{"formula": "InGaO₃", "sg": "Cm, #8", "case": "F atom occupying an O lattice site (next to 2 Ga), 1 in 18", "experiment": "undoped InGaO3 (β-Ga2O3 type, C2/m): band gap 3.3 eV (approximate)", "xc": "DFT-LDA", "calculated widest DOS gap near the Fermi level EF [eV]": 0.737, "calculated E_gap (HOMO-LUMO) [eV]": 0.000}
{"formula": "HgMgSeTe", "sg": "R3m, #160", "case": "In atom occupying a Hg lattice site, 14.3% In", "xc": "optB88-vdW", "calculated widest DOS gap near the Fermi level EF [eV]": 0.257, "calculated E_gap (HOMO-LUMO) [eV]": 0.000}
{"formula": "palmierite-type Sr₃P₂O₈", "case": "neutral vacancy on the P sublattice, 52-atom cell", "xc": "HSE06 hybrid DFT", "calculated widest DOS gap near the Fermi level EF [eV]": 3.056, "calculated E_gap (HOMO-LUMO) [eV]": 3.056, "total magnetic moment per cell [μB]": 1, "maximum local spin moment [μB]": 0.255}
{"formula": "GaBP2", "sg": "R3m", "case": "neutral P-on-B antisite, 28-atom cell", "xc": "PBEsol+D3(BJ)", "calculated widest DOS gap near the Fermi level EF [eV]": 0.445, "calculated E_gap (HOMO-LUMO) [eV]": 0.445}